Ir growth on Ir(100) by thermal ALD with alternating pulses of Ir(Cp)(COD) and NH₃, doses: 10 Pa for 2 s then 100 Pa for 10 s, with 5 s purges, cod: 1,5-cyclooctadiene
functional: a mean-field microkinetic model on optB88-vdW//rev-vdW-DF2 (worse than guessing on published processes)
remark: this model missed its lab check; the model has no sink for the precursor's carbon, so any that stays limits growth; near this end, the cycles swing, perhaps falsely, and their mean is taken
T_min of the ALD window (scan range 50–400 °C): 375 °C

thermal Ni(Me-amd)2/NH₃/H₂ ALD process for Ni on Ni(111), doses: 10 Pa for 2 s then 100 Pa for 10 s then 100 Pa for 10 s, with 5 s purges, Me-amd: N,N'-dimethylacetamidinate
functional: a mean-field microkinetic model on r2SCAN+rVV10//rev-vdW-DF2 (worse than guessing on published processes)
remark: this model missed its lab check; the model has no sink for the precursor's carbon, so any that stays limits growth
T_min of the ALD window (scan range 50–400 °C): 300 °C

three-step thermal ALD of RhAl with Rh(CH₂CHCH₂)₃, Al(CH₃)₂Cl and H₂ pulses, in that order, on RhAl(110) with mixed Al–Rh termination, doses: 10 Pa for 2 s then 100 Pa for 10 s then 100 Pa for 10 s, with 5 s purges
functional: a mean-field microkinetic model on r2SCAN+rVV10//rev-vdW-DF2 (worse than guessing on published processes)
remark: this model missed its lab check; the window may not be saturated; the model has no sink for the precursor's carbon, so any that stays limits growth
T_min of the ALD window (scan range 50–400 °C): 100 °C

Cu(P(CH₃)₃)Cp + N₂H₄ thermal ALD process for Cu on Cu(111), doses: 10 Pa for 2 s then 100 Pa for 10 s, with 5 s purges
functional: a mean-field microkinetic model on optB88-vdW//rev-vdW-DF2 (worse than guessing on published processes)
remark: this model missed its lab check; the precursor already loosens a ligand as it lands; the model has no sink for the precursor's carbon, so any that stays limits growth
T_min of the ALD window (scan range 50–400 °C): 200 °C

thermal ALD growth of Rh on the (211) facet of rhodium by successive exposures to (cycloocta-1,5-diene)(ethylcyclopentadienyl)rhodium, O₃ and H₂, doses: 10 Pa for 2 s then 100 Pa for 10 s then 100 Pa for 10 s, with 5 s purges, cod: 1,5-cyclooctadiene
functional: a mean-field microkinetic model on rev-vdW-DF2 (worse than guessing on published processes)
remark: this model missed its lab check; every site acts as a step edge in the model; the precursor already loosens a ligand as it lands; the model has no sink for the precursor's carbon, so any that stays limits growth; saturation is unsure, as dense layers rebuild the surface; rests on which adsorbates are assumed to crowd each other; the precursor may go on decomposing, so the real window may end far lower; the film may be impure
T_min of the ALD window (scan range 50–400 °C): 200 °C